Calculated properties

1. Ba2GeAs2P2 in I212121: HSE06 calculated E_g 1.23 eV